Calculated properties

* Ba4Pb3Ti4Nb4O24 (P-43m): r2SCAN magnetic moment 0.00 μB per atom
* hexagonal lanthanum oxysulfide: r2SCAN+rVV10 magnetic moment 0.00 μB per atom
* Ag17Ba2 (R-3m, No. 166): r2SCAN+rVV10 magnetic moment 0.00 μB per atom
* CoGa4Mg (Pmma, No. 51): r2SCAN magnetic moment 0.00 μB per atom
* Be3F3O3Y (R3, No. 146): r2SCAN magnetic moment 0.00 μB per atom
* Bi3S4 (R-3m): r2SCAN+D4 magnetic moment 0.00 μB per atom
* Cl8Li6Mg Suzuki phase: HSE06 magnetic moment 0.00 μB per atom
* Be2F5NO (P3, No. 143): r2SCAN+rVV10 magnetic moment 0.00 μB per atom
* O7Pt2Y2 (Pnma, No. 62): HSE06 magnetic moment 0.00 μB per atom
* Hf3N6W (Ia-3, No. 206): r2SCAN magnetic moment 0.00 μB per atom
* AlBiLaO4Sr2 (P4/nmm, No. 129): PBEsol magnetic moment 0.00 μB per atom
* Ga3Ge4Ir3 (Im-3m, No. 229): r2SCAN magnetic moment 0.00 μB per atom